{"formula": "monoclinic CdCu3O4", "sg": "#6", "xc": "r2SCAN+SOC", "density of states at the Fermi level [states/eV per atom]": 0.539}